First-principles data

O4RhScZn(011) slab (Imma, no. 74), terminated by a half-occupied layer of Sc over Zn, from the bulk band edges by HSE06 hybrid DFT => CBM depth below vacuum 1.44 eV
NaGaH4 (Cmcm), (001) surface, ending in H over NaGaH2, from the bulk band edges by HSE06 hybrid DFT => CBM depth below vacuum 1.41 eV
PrS6Y3(100) slab (P21/m, no. 11), terminated by S over Y, from the bulk band edges by HSE06 hybrid DFT (remark: 4f levels left out) => CBM depth below vacuum 3.82 eV
La11O24Y5(001) slab (C2, no. 5), terminated by LaO2 over Y2O2, LaO2 and LaO2, from the bulk band edges by HSE06 hybrid DFT => CBM depth below vacuum 0.79 eV
t-HfO2(100) slab, terminated by a half-occupied layer of HfO2 over HfO2, from the bulk band edges by r2SCAN meta-GGA => CBM depth below vacuum 1.40 eV; vs measured: HfO2 (phase not stated): electron affinity 2.5 eV
Cd2P3SbSn2(001) slab (C2, no. 5), terminated by a half-occupied layer of Sb over Cd, from the bulk band edges by r2SCAN+rVV10 => CBM depth below vacuum 4.12 eV
CuMg2O8P2(011) slab (P-1, no. 2), terminated by Mg over O, from the bulk band edges by r2SCAN meta-GGA => CBM depth below vacuum 4.96 eV
BPSi2(101) slab (I-42d, no. 122), terminated by P over Si, from the bulk band edges by r2SCAN meta-GGA => CBM depth below vacuum 4.97 eV